Computed values

SnGe6C in Pm by PET-MAD-S 1.6 (machine-learned potential) -> highest zone-center phonon frequency of the computed cell 604.8 cm⁻¹
FrRbAg2Se2 in C2/m by PET-MAD-S 1.6+D3(BJ) (machine-learned potential) -> highest zone-center phonon frequency of the computed cell 169.6 cm⁻¹
CrCuGa₂Rh₄ in P4/mmm, under 5 GPa pressure by PET-OMat-S (machine-learned potential) -> highest zone-center phonon frequency of the computed cell 261.9 cm⁻¹
ordered Zr₀.₅Ti₀.₅GeO₄ in Immm by r2SCAN+D3(BJ)-ATM -> highest zone-center phonon frequency of the computed cell 838.1 cm⁻¹
ordered Zn₀.₇₅Cd₀.₂₅As₂ in P3̄m1 by r²SCAN -> highest zone-center phonon frequency of the computed cell 198.7 cm⁻¹, CdAs₂–ZnAs₂ mixing energy (P3̄m1 endmembers as reference) 10.49 meV/atom
ordered Co₂Si₀.₇₅Ge₀.₂₅ in Pm3̄m by r²SCAN (remark: doubtful: the run may have ended in a false, metastable or unconverged electronic or spin state) -> highest zone-center phonon frequency of the computed cell 424.9 cm⁻¹
ordered In₀.₅Ga₀.₅Se in P2₁/m by GGA-PBEsol (remark: doubtful: it relaxed to a cell whose proportions differ from the given one's by over 8%) -> highest zone-center phonon frequency of the computed cell 298.7 cm⁻¹
Bi₃F₄S₄Sb in Pm by rVV10 -> highest zone-center phonon frequency of the computed cell 316.1 cm⁻¹
ZnTlAlSe2STe in P1 by HSE -> highest zone-center phonon frequency of the computed cell 412.8 cm⁻¹, ZnTlAlSe₃Te–ZnTlAlS₃Te mixing energy (P1 endmembers as reference) -1.133 meV/atom
AuHSe in Aem2 by PET-OMat-S+D3(BJ) (machine-learned potential) -> highest zone-center phonon frequency of the computed cell 2232 cm⁻¹
ordered HgSe₀.₇₅Te₀.₂₅ in Amm2 by SevenNet-l3i5+D3(BJ) (machine-learned potential) -> highest zone-center phonon frequency of the computed cell 166.5 cm⁻¹
YLuV2Se8 in I-4 by GGA-PBEsol (remark: doubtful: differences from other cells or methods may come from unequal k-meshes, smearings or other settings) -> highest zone-center phonon frequency of the computed cell 340.9 cm⁻¹
Zn2AsI in I-42d by r²SCAN -> highest zone-center phonon frequency of the computed cell 295.2 cm⁻¹
MgPtSi₂Sr in F222 by PET-OMat-S (machine-learned potential) -> highest zone-center phonon frequency of the computed cell 381.6 cm⁻¹
CsRbLi2I4 in Imm2 by GGA-PBEsol -> highest zone-center phonon frequency of the computed cell 327.7 cm⁻¹, CsLiI₂–RbLiI₂ mixing energy (Immm endmembers as reference) 1.912 meV/atom
double perovskite Ba₂O₆SbSc by HSE -> highest zone-center phonon frequency of the computed cell 765.2 cm⁻¹
Na2AgTlBr3Cl3 in P1 by r²SCAN -> highest zone-center phonon frequency of the computed cell 205.4 cm⁻¹, Na₂AgTlCl₆–Na₂AgTlBr₆ mixing energy (R3 endmembers as reference) 4.926 meV/atom
MgTiO3 in Pm-3m by r²SCAN -> highest zone-center phonon frequency of the computed cell 953.9 cm⁻¹
ordered Sr₀.₅Ca₀.₅F₂ in P4/mmm by r²SCAN -> highest zone-center phonon frequency of the computed cell 384.6 cm⁻¹, CaF₂–SrF₂ mixing energy (Fm3̄m endmembers as reference) 16.16 meV/atom
V4Mo3W in Fmmm by SevenNet-0 (machine-learned potential) (remark: doubtful: it relaxed to a cell whose proportions differ from the given one's by over 8%) -> highest zone-center phonon frequency of the computed cell 236.9 cm⁻¹
La2Sn3SiSb2 in Fmmm by r²SCAN -> highest zone-center phonon frequency of the computed cell 151.5 cm⁻¹
La₂O₃ in P4₂/mcm by GGA-PBEsol -> highest zone-center phonon frequency of the computed cell 542.0 cm⁻¹
CaClSTl in R3m by rVV10 -> highest zone-center phonon frequency of the computed cell 251.2 cm⁻¹
ordered In₀.₅Ga₀.₅Se₀.₅S₀.₅ in Pm by PET-OMAD-S (machine-learned potential) -> highest zone-center phonon frequency of the computed cell 384.1 cm⁻¹, InGaS₂–InGaSe₂ mixing energy (P21/m endmembers as reference) 6.07 meV/atom